Calculated properties

Within r2SCAN+rVV10, P6<sub>3</sub>mc BeO (10-10) with a R-3m NaHoS<sub>2</sub> (0001) overlayer is found to have a work of separation of 0.393 J m-2, a minimum distance across the interface d<sub>min</sub> of 2.30 Å and an interface dipole barrier of -0.398 eV.

Fd-3m LaPt<sub>2</sub> (110) with a Fm-3m Co<sub>2</sub>MnGe (110) overlayer was studied in r2SCAN+rVV10, where its work of separation equals 2.97 J m-2, its minimum distance across the interface d<sub>min</sub> equals 2.52 Å and its ΔΦ (Co<sub>2</sub>MnGe relative to LaPt<sub>2</sub>) equals 1.30 eV.